Computed values

Compound	Symmetry	Case	Theory	Remark	⁴⁷Ti Fermi contact term a_iso [MHz]	A_dip(⁴⁷Ti) (A∥ = A_iso + 2A_dip) [MHz]
anatase TiO2	I41/amd	vanadium-for-Ti substitution, charge +2, spin 1/2, about C1 symmetry, nucleus: Ti with 6 O at 1.84 to 2.07 Å, 2.07 Å from the atom with the most spin	r²SCAN on HSE06 geometries	hardly checked against measurements for such a metal; a lower, rearranged state exists; in a test radical the isotropic part was over 25% off the all-electron value	4.81	-0.22